Within VASP (PBEsol with hybrid band edges), WSe₂:Nb ([Nb] = 10^20.7 cm⁻³, growth temperature 1100 °C, anion share 0.6) is found to have a log₁₀ of the hole density in cm⁻³ of 20.70, a log10 of the solubility limit in cm⁻³ of 20.86 and a supersaturation in energy terms of -0.107 eV.